Calculations on a Si vacancy near the interface of SiO2 on Si(001) under 1.5% biaxial tension (site with 4 bonded Si neighbours, 7.6 Å into Si from interface 1) with TASK (remark: one site in one model; one charge is only metastable; the same calculation in HSE06 missed its lab check) yield a transition level above valence band of Si (+2/+1) of -0.61 eV and a transition level above valence band of Si (+1/0) of -0.11 eV.